Simulation summary

According to TASK, a Ga dangling bond (backed by three N) with added Cl near the interface of Al2O3 on Al0.25Ga0.75N(0001) (d = 0.8 Å into Al0.25Ga0.75N, interface 1: Ga-polar Al0.25Ga0.75N(0001)/Al2O3) (remark: one site in one model; one charge is only metastable; a lower structure may be missing; the same calculation in HSE06 missed its lab check) has a transition level above valence band of Al0.25Ga0.75N (+1/0) of -0.52 eV.